Calculated properties

[HSE06 hybrid DFT] tetragonal LaMnSiN (space group P4/nmm), spin-unpolarized: density of states within about 0.4 eV of the Fermi energy = 0.345 states/eV per atom
[HSE06 hybrid DFT] NbNi2Al8 (space group Immm), +4.5% biaxial strain in the (100) plane, other dimensions held: density of states within about 0.4 eV of the Fermi energy = 0.242 states/eV per atom, strain energy = 46.06 meV per atom, avg. in-plane stress (+ = tension) = 9.961 GPa
[DFT (PBEsol)] tetragonal ZrPtS4 (space group I4_1md): density of states within about 0.4 eV of the Fermi energy = 0.442 states/eV per atom
[r2SCAN meta-GGA] hexagonal ZrCo6Ge4Si2 (space group P-6m2): density of states within about 0.4 eV of the Fermi energy = 0.568 states/eV per atom